Calculated properties

Within r2SCAN + T-matrix and Boltzmann transport, Na at a substitutional site in C in Fd3̄m (neutral, 3 unpaired electrons, 1e20 defects/cm³) (remark: this method missed its lab check; leaves out scattering by the defect's spin or reorientation; rough, as a distortion around the defect is nearly unstable) is found to have a lattice thermal conductivity at 300 K (with only the defect's mass change) of 1290 W/(m K) and a lattice thermal conductivity at 300 K (with only the defect's force-constant change) of 576 W/(m K).

V on Zn's site in ZnInGaO4 in R3m (ordered model, charge +3, no free-carrier scattering, 1e20 defects/cm³, averaged over directions) was studied in PBEsol (partly with r2SCAN force constants) + T-matrix and Boltzmann transport (remark: the same calculation in r2SCAN missed its lab check on dopants that give free carriers; the real, disordered material conducts heat much less well), where its lattice thermal conductivity at 300 K (with only the defect's mass change) equals 23.0 W/(m K).

Within HSE06 (partly with r2SCAN force constants) + T-matrix and Boltzmann transport, P on the Al site in wurtzite AlN in P6₃mc (neutral, averaged over directions) (remark: the same calculation in r2SCAN missed its lab check) is found to have a lattice thermal conductivity at 300 K (1e17 defects/cm³) of 339 W/(m K), a lattice thermal conductivity at 300 K (1e18 defects/cm³) of 328 W/(m K), a lattice thermal conductivity at 300 K (1e19 defects/cm³) of 269 W/(m K), a lattice thermal conductivity at 300 K (1e20 defects/cm³) of 138 W/(m K) and a lattice thermal conductivity at 300 K (1e21 defects/cm³) of 48.9 W/(m K).

N on the O site in sapphire (Al₂O₃) (charge -1, no free-carrier scattering, 1e20 defects/cm³, averaged over directions) was studied in HSE06 (partly with r2SCAN force constants) + T-matrix and Boltzmann transport (remark: the same calculation in r2SCAN missed its lab check on dopants that give free carriers), where its lattice thermal conductivity at 300 K (with only the defect's mass change) equals 37.3 W/(m K).

As on Sn's site in rutile SnO2 in P42/mnm (charge +1, no free-carrier scattering, 1e20 defects/cm³, averaged over directions) was studied in HSE06 (partly with r2SCAN force constants) + T-matrix and Boltzmann transport (remark: the same calculation in r2SCAN missed its lab check on dopants that give free carriers; the defect's scattering is probably a little low), where its lattice thermal conductivity at 300 K (free paths limited by boundaries to 20 nm) equals 10.9 W/(m K), its lattice thermal conductivity at 300 K (free paths limited by boundaries to 100 nm) equals 20.3 W/(m K) and its lattice thermal conductivity at 300 K (free paths limited by boundaries to 1000 nm) equals 32.1 W/(m K).

Sb on the Zr site in baddeleyite (ZrO₂) (charge +1, no free-carrier scattering, 1e20 defects/cm³, averaged over directions) was studied in PBEsol (partly with r2SCAN force constants) + T-matrix and Boltzmann transport (remark: the same calculation in r2SCAN missed its lab check on dopants that give free carriers; the host's anharmonic force constants fit less well than usual), where its lattice thermal conductivity at 300 K (with only the defect's mass change) equals 10.6 W/(m K).

An As interstitial in c-BN (charge -1, no free-carrier scattering) was studied in r2SCAN + T-matrix and Boltzmann transport (remark: this method missed its lab check on dopants that give free carriers; the defect's scattering is probably a little low; rough, as it's largely extrapolated to long waves), where its lattice thermal conductivity at 300 K (1e21 defects/cm³) equals 79.9 W/(m K).

V_C in 4H-SiC (4H polytype, quasi-cubic (k) C site, charge +2, no free-carrier scattering, averaged over directions) was studied in PBEsol (partly with r2SCAN force constants) + T-matrix and Boltzmann transport (remark: the same calculation in r2SCAN missed its lab check on dopants that give free carriers; the defect's scattering is probably a little low; from a small supercell, whose images affect the defect strongly; a lower structure may have been missed; this charge state may not be the stable one), where its lattice thermal conductivity at 300 K (1e17 defects/cm³) equals 423 W/(m K), its lattice thermal conductivity at 300 K (1e18 defects/cm³) equals 404 W/(m K), its lattice thermal conductivity at 300 K (1e19 defects/cm³) equals 318 W/(m K) and its lattice thermal conductivity at 300 K (1e20 defects/cm³) equals 171 W/(m K).

Within r2SCAN + T-matrix and Boltzmann transport, Ti on the In site in zinc blende InAs (charge +1, no free-carrier scattering, 1e20 defects/cm³) (remark: this method missed its lab check on dopants that give free carriers; the defect's scattering is probably a little low; the host's gap nearly or wholly closes in this functional) is found to have a lattice thermal conductivity at 300 K (with only the defect's force-constant change) of 17.0 W/(m K).

Ca on Mg's site in MgO in Fm-3m (neutral) was studied in PBEsol (partly with r2SCAN force constants) + T-matrix and Boltzmann transport (remark: the same calculation in r2SCAN missed its lab check), where its lattice thermal conductivity at 300 K (1e17 defects/cm³) equals 54.2 W/(m K), its lattice thermal conductivity at 300 K (1e18 defects/cm³) equals 54.1 W/(m K), its lattice thermal conductivity at 300 K (1e19 defects/cm³) equals 53.4 W/(m K), its lattice thermal conductivity at 300 K (1e20 defects/cm³) equals 48.0 W/(m K) and its lattice thermal conductivity at 300 K (1e21 defects/cm³) equals 31.7 W/(m K).

Mg on the Al site in B3 AlP (charge -1, no free-carrier scattering, 1e20 defects/cm³) was studied in HSE06 (partly with r2SCAN force constants) + T-matrix and Boltzmann transport (remark: the same calculation in r2SCAN missed its lab check on dopants that give free carriers), where its lattice thermal conductivity at 300 K (with only the defect's mass change) equals 105 W/(m K).

Within r2SCAN + T-matrix and Boltzmann transport, a Mg interstitial in diamond cubic Si (charge +2, no free-carrier scattering, 1e20 defects/cm³) (remark: this method missed its lab check on dopants that give free carriers) is found to have a lattice thermal conductivity at 300 K (with only the defect's force-constant change, as if it had no mass) of 123 W/(m K).

Within HSE06 (partly with r2SCAN force constants) + T-matrix and Boltzmann transport, interstitial Ni in cubic BAs in F-43m (neutral, 1e20 defects/cm³) (remark: the same calculation in r2SCAN missed its lab check) is found to have a lattice thermal conductivity at 300 K (with only the defect's force-constant change, as if it had no mass) of 190 W/(m K).

Within PBEsol (partly with r2SCAN force constants) + T-matrix and Boltzmann transport, V_In in w-InN (charge -3, no free-carrier scattering, 1e20 defects/cm³, averaged over directions) (remark: the same calculation in r2SCAN missed its lab check on dopants that give free carriers; the defect's scattering is probably a little low; the host's gap nearly or wholly closes in this functional; a lower structure may have been missed; this charge state may not be the stable one) is found to have a lattice thermal conductivity at 300 K (free paths limited by boundaries to 20 nm) of 7.26 W/(m K), a lattice thermal conductivity at 300 K (free paths limited by boundaries to 100 nm) of 12.5 W/(m K) and a lattice thermal conductivity at 300 K (free paths limited by boundaries to 1000 nm) of 19.7 W/(m K).

As on the O site in wurtzite BeO (charge -1, no free-carrier scattering, 1e20 defects/cm³) was studied in HSE06 (partly with r2SCAN force constants) + T-matrix and Boltzmann transport (remark: the same calculation in r2SCAN missed its lab check on dopants that give free carriers; the defect's scattering is probably a little low; the change in the bonds probably reaches beyond the atoms calculated), where its lattice thermal conductivity at 300 K (perpendicular to c) equals 137 W/(m K) and its lattice thermal conductivity at 300 K (along c) equals 147 W/(m K).

In on the Ga site in beta-Ga₂O₃ (octahedral Ga site, neutral, 1e20 defects/cm³, averaged over directions) was studied in HSE06 (partly with r2SCAN force constants) + T-matrix and Boltzmann transport (remark: the same calculation in r2SCAN missed its lab check), where its lattice thermal conductivity at 300 K (with only the defect's mass change) equals 15.7 W/(m K) and its lattice thermal conductivity at 300 K (with only the defect's force-constant change) equals 15.7 W/(m K).